DFT results

[DFT (PBEsol)] F diffusion in the W bulk (remark: the same calculation in r2SCAN missed its lab check): E_m of interstitial F = 0.36 eV